{"formula": "La2Pd4PtSn3", "sg": "P-4m2", "xc": "r²SCAN", "electric field gradient (EFG) Vzz at lanthanum nuclei [×10²¹ V/m²]": 3.33, "EFG asymmetry parameter η at the La site": 0.67, "La NQCC (absolute value) [MHz]": 16.6, "highest NQR transition frequency for La [MHz]": 3.38}
{"formula": "La2Au3Zn4Al", "sg": "P-4m2", "xc": "r²SCAN", "closest Au–Zn contact distance [Å]": 2.59, "closest Zn–Al contact distance [Å]": 2.60, "closest La–Au contact distance [Å]": 3.28}